First-principles data

Task: estimate the PBEsol result for the scandium gallium yttrium nitride Sc2GaYN4 (No. 44).
Answer: ΔEf -1.5 eV atom⁻¹

Q: What does PBE+D3 give for the lithium silver fluoride LiAgF2 (No. 166)?
A: The ΔEf is -2.1 eV atom⁻¹.